Calculated properties

PBEsol run on CsCl-type CaHg (Pm-3m), (110) surface, 15.8 Å film finished: vacuum work function = 3.25 eV
r2SCAN run on triclinic hafnium titanium molybdenum nitride (Hf2TiMo3N6) (No. 1), neutral missing molybdenum atom (site 3 of 3), 36-atom host supercell finished: average DOS within approximately ±0.4 eV of the Fermi level = 0.312 states/eV per atom
optPBE-vdW run on Al7P2As3Sb2 (R3m), Si substituting for P (site 2 of 2), 1 in 8 (remark: doubtful: it includes the strain energy of another functional's geometry) finished: substitutional energy = 1.62 eV
PBEsol run on trigonal cadmium mercury zinc sulfide (CdHg3Zn2S6) (No. 156), gold at the zinc position (site 2 of 2), 1 of 6 replaced finished: substitutional energy = 2.26 eV
r2SCAN run on Hf2BN (Cmcm), (100) surface, 8.3 Å film finished: vacuum work function = 3.90 eV
PBEsol run on Mn5Si3-type Y5Si3, cobalt at the silicon position, 1 of 12 replaced finished: average DOS within approximately ±0.4 eV of the Fermi level = 0.748 states/eV per atom
PET-OMat-S (machine-learned potential) run on monoclinic Mn-Pd-Ag compound Mn2Pd6Ag (No. 12) (remark: not the ground state) finished: E_form = -0.19 eV atom⁻¹
PET-OMat-S (machine-learned potential) run on tetragonal ruthenium palladium silicide (Ru4PdSi5) (No. 123) (remark: without LO-TO splitting) finished: highest-frequency Γ mode without LO–TO splitting = 466 cm-1
r2SCAN run on Ta8VCr3Fe4 (P4/mmm) finished: volumetric mass density = 13.37 g/cm³, mean NN distance = 2.658 angstrom, cell length a = 6.157 angstrom, unit-cell edge length c = 6.155 angstrom, average bond length from Cr to its 8 closest atoms = 2.664 angstrom, average bond length from V to its 8 closest atoms = 2.682 angstrom
r²SCAN+D4 run on rhombohedral AgSCO3F3 (No. 148), isolated sheet, number of layers: 1 finished: E_vac − E_VBM = 7.04 eV
MS-B86bl run on orthorhombic osmium iron phosphide (OsFeP2) (No. 26) finished: average DOS within approximately ±0.4 eV of the Fermi level = 0.369 states/eV per atom
r2SCAN run on orthorhombic Ag-Cu compound Ag4Cu (No. 63), (001) slab, 6.0 Å slab finished: vacuum work function = 4.25 eV
HISS run on orthorhombic magnesium niobium sulfide (MgNb2S4) (No. 58), (100) slab, 8.6 Å slab finished: calculated bandgap = 0.00 eV
LDA run on Sr2TiRuO6 (Fm-3m), neutral Sr vacancy, 40-atom cell, from the pure elements (remark: doubtful: it includes the strain energy of another functional's geometry) finished: formation enthalpy = 7.18 eV
r²SCAN+SOC run on Hf4SiC2 (P21/m), neutral Si vacancy, 28-atom cell, from the pure elements (remark: doubtful: it includes the strain energy of another functional's geometry) finished: formation enthalpy = 2.80 eV
PBE0 run on cubic silver tetracyanoborate (AgBC4N4) (No. 215), platinum at the boron position, 1 of 4 replaced finished: calculated widest gap in the density of states around EF = 4.955 eV, calculated E_gap (HOMO-LUMO) = 0.000 eV, net spin magnetisation per cell = 1 Bohr magnetons, maximum spin magnetic moment on a single atom = 0.137 Bohr magnetons
r2SCAN run on rhombohedral Zr-Fe-Ni compound Zr2Fe3Ni (No. 166), neutral iron-on-zirconium antisite defect, 24-atom host supercell (remark: not the ground state) finished: average DOS within approximately ±0.4 eV of the Fermi level = 0.912 states/eV per atom, spin polarisation in the vicinity of the Fermi level = -42.94 %, net spin magnetisation per cell = 24.04 Bohr magnetons, maximum spin magnetic moment on a single atom = 2.842 Bohr magnetons
TASK run on rhombohedral Sn4SbP2 (No. 166) finished: average DOS within approximately ±0.4 eV of the Fermi level = 0.291 states/eV per atom
r2SCAN run on Pd-Au-Bi compound Pd4Au4Bi, thin (100)-oriented layer, ≈9-Å-thick layer with the outermost Au substituted by Li, indices in the ordered crystal's lattice basis finished: vacuum work function = 4.10 eV
r²SCAN+SOC run on hexagonal titanium tin antimonide (Ti6SnSb2) (No. 189), (10-10) slab, 12.4 Å slab (remark: doubtful: it includes the strain energy of another functional's geometry) finished: surface energy per unit area = 1.63 J/m^2
PBEsol run on tetragonal Y-Sc-Ga compound YScGa (No. 129), samarium at the yttrium position, 1 of 8 replaced (remark: doubtful: the cells may be in different spin or electronic states, so their differences needn't come from the stated change) finished: average DOS within approximately ±0.4 eV of the Fermi level = 1.410 states/eV per atom, net spin magnetisation per cell = 12.94 Bohr magnetons
PBEsol run on rhombohedral Ir-Rh-Co-Ni compound IrRhCoNi (No. 160) finished: net magnetization = 0.60 μB/atom
PBEsol run on tetragonal Mg-Y-Sc compound MgY5Sc4 (No. 123), (101) slab, 10.2 Å slab finished: vacuum work function = 3.19 eV
LDA run on monoclinic gold indium gallium antimonide (Au3InGaSb) (No. 11), (100) slab, 7.7 Å slab (remark: doubtful: it includes the strain energy of another functional's geometry) finished: surface energy per unit area = 0.89 J/m^2